DFT results

Within rev-vdW-DF2, Al4Ga4Te3SeS4 (P3m1, no. 156) (-4.5% uniaxial strain along [11-20]) is found to have a strain energy per atom of 14.16 meV per atom and a uniaxial stress (tension positive) of -4.047 GPa.
Pb5S2SeTe2 (I4mm, no. 107) was studied in LAK (remark: doubtful), where its absorption edge at α = 10 μm⁻¹ equals 1.612 eV.
RuB (ruthenium monoboride) (P-6m2, no. 187) (at 1.5 GPa) was studied in HSE06, where its calculated E_gap equals 0.00 eV.
Pt7Ge (Fm-3m, no. 225) (+2% uniaxial strain along [110], other dimensions held) was studied in GFN1-xTB (tight binding), where its strain energy per atom equals 3.343 meV per atom and its uniaxial stress (tension positive) equals 2.749 GPa.